{"compound": "pentamolybdenum trisilicide", "space_group": "I4/mcm", "system": "Mo randomly substituted for Si, defect-to-lattice-site ratio 6.2:100, corresponding to 17% of the silicon positions", "method": "r²SCAN on PBEsol geometries", "density of states at the Fermi level [states/(eV atom)]": 0.61}